Computed values

We ran r²SCAN on ScZr5 in Cm and found that its V/N is 24 Å³ per atom.
We ran HSE on CuZn2AlTe4 in #40 and found that its V/N is 28 Å³ per atom.
When BaAg2SiS3Se in #1 is calculated with r²SCAN, the optical transition energy (median) is 6.001 eV.
We ran PET-OMAD-S (machine-learned potential) on Ge6Si5C3 in Cm (at 6 GPa) and found that its V/N is 16 Å³ per atom.
We ran HSE on NbMo15 in #221 and found that its average DOS within approximately ±0.4 eV of the Fermi level is 0.447 states/eV per atom, its Voigt–Reuss–Hill shear modulus is 139.4 GPa, its E_VRH is 359.5 GPa, its elastic modulus C11 is 527.4 GPa, its elastic modulus C12 is 162.2 GPa and its elastic modulus C44 is 116.3 GPa.
We ran DD-r²SCANH on calcium metatantalate (CaTa2O6) in #12 and found that its computed minimum direct energy gap is 6.940 eV.
When Nb3Au2 in I4/mmm (-1.5% uniaxial strain along [001]) is calculated with r²SCAN, the mean transverse strain ε_trans is 0.503 %.
We ran GGA-PBEsol on CrWF6 in #148 (remark: doubtful: a missing or small moment may come from starting with too little spin, or none) and found that its net magnetic moment μ is 0.4 μ_B/atom.
When TiMnRhGe in #216 is calculated with MS2, the reciprocal of the direction-averaged inverse hole effective mass is 0.400 m0.
We ran rVV10 on Mn2MoS2Se4 in P3m1 and found that its R at 589 nm is 43.03 %, its RI at 589 nm is 4.177, its extinction coefficient at 589 nm is 1.589, its RI at 193 nm is 1.167 and its extinction coefficient at 193 nm is 1.692.
We ran GFN1-xTB (tight binding) on Ga2AlP3 in Cm (+1% biaxial strain in the (010) plane) and found that its V/N is 22 Å³ per atom.
When HfGe in #71 is calculated with r²SCAN, the vt (polycrystal) is 2.342 km s⁻¹ and the θD from the mean sound velocity is 291.9 K.
We ran GGA-PBEsol on Sr2NiO3Cl in #129 and found that its B0 is 64 GPa.
We ran rev-vdW-DF2 on AlGeS3 in #162 (at the lattice parameters of InGeS3) (remark: doubtful: a control may not isolate what it is meant to, or may not be quite as described) and found that its elastic modulus C44 is 4.23 GPa.
When Mo3Pd2 in I4/mmm is calculated with HSE03, the average DOS within approximately ±0.2 eV of the Fermi level is 0.755 states/eV per atom.
When Pb3CdSe4 in #139 is calculated with GW (G0W0@r²SCAN) (remark: doubtful), the extinction coefficient at 589 nm is 0.685.
We ran MACE-MPA-0 (machine-learned potential) on VMo5Ge2 in #115 and found that its elastic modulus C44 is 88.49 GPa, its Poisson's ratio (Hill) is 0.317, its isotropic aggregate VP is 6.382 km s⁻¹, its vt (polycrystal) is 3.304 km s⁻¹ and its θD from the mean sound velocity is 446.3 K.
We ran r²SCAN on Zr6Cr in #148 and found that its heat of formation is 0.2 eV atom⁻¹.
When HgCd3Zn4Te8 in #160 (strained +2.4% in shear between [0001] and [1-100]) is calculated with AK13, the electron effective mass is 0.15 m0.
We ran r²SCAN+D3(BJ) on C6H5N3OS in #4 (pressurized to 6 GPa) and found that its lowest zone-center optical phonon frequency (negative if imaginary) is 60.68 cm⁻¹.
When caesium hexafluoroosmate(V) (CsOsF6) in #166 is calculated with DD-RSH-CAM, the maximum atom-resolved spin moment is 2.559 μB.
We ran rVV10 on C13H16Ru in #2 (pressurized to 2 GPa) (remark: without LO-TO splitting) and found that its highest optical phonon frequency at Γ is 3144 cm⁻¹.
We ran r²SCAN on Y2Ga4ScAlN8 in #38 (-1% uniaxial strain parallel to [001]) and found that its optical transition energy (median) is 6.449 eV.
We ran GGA-PBEsol on BaFePtP2 in #22 (-1.5% uniaxial strain parallel to [110]) and found that its net magnetic moment μ is 0.0 μ_B/atom.